{"formula": "bare NiAl(110) against amorphous HfO₂ terminated by 6.7 OH per nm²", "case": "initial uptake of MoO2Cl2 with no inhibitor, precursor supplied at 10 Pa", "xc": "transition-state theory on rev-vdW-DF2//r²SCAN+rVV10 (no better than guessing on published processes)", "remark": "this method missed its lab check on sticking probabilities; first steps on ideal surfaces, not a film's selectivity; one patch of a glass that a learned potential made; this approach missed its lab check on selectivity; uptake on NiAl(110) may be too high", "base-10 logarithm of the NiAl(110)-to-HfO₂ uptake rate ratio at 250 °C": 0.0}